Within rev-vdW-DF2, the band of the Si-O stretch of OH bonded to Si (the higher in wavenumber of 2 such; one mode per cell) at the reacting site after the step O-SiH3* + H2O → O-SiH2(OH)* + H2 (earlier: SiH3(NiPr2) binds at O-H and loses NiPr2 as HNiPr2) on alpha-cristobalite SiO2 (101) surface carrying 4.9 × 10¹⁴ single silanols/cm² (supercell cross-section 1.6 nm²) (remark: not checked against measurements; the product may have lower forms) is found to have an IR band intensity per simulation cell (electric field along the surface normal) of 110 km/mol.